Computed values

BiSbSeTe2 (C2/m, #12), freestanding sheet, 2 monolayers by PBE+D3(BJ) => calculated smallest direct gap 0.520 eV
MgPbZr2S6 (Pm, #6), tantalum incorporated on the zirconium sublattice, 1 out of 6 by PBEsol (remark: doubtful) => substitution energy 2.03 eV
wurtzite gallium arsenide(11-20) surface, d_slab = 6.0 Å by HSE06 => electron affinity 4.25 eV [measured: GaAs (cubic, F-43m): electron affinity = 4.07 eV]
CaMg2 (P63/mmc) by PBEsol => density of states within about 0.4 eV of the Fermi level 0.669 states/eV per atom
half-Heusler ScPtSb (F-43m, #216), hafnium incorporated on the scandium sublattice, 1 out of 16 by r2SCAN => lattice constant a 6.355 Å, mean distance from the doped site to its 4 nearest neighbours 2.700 Å, change in volume per atom 0.119 %
GaAlSe3 (Cm, #8) by PET-OMAD-S (machine-learned potential) => formation energy -0.62 eV/atom
hcp silver(0001) surface (P63/mmc, #194), d_slab = 11.8 Å by r2SCAN => work function 4.42 eV [measured: Ag (Fm-3m): work function = 4.64 eV]
AlIn5Ga2Te3Se5 (Pm, #6) by r²SCAN+D3(BJ) => volume 30.2 Å³/atom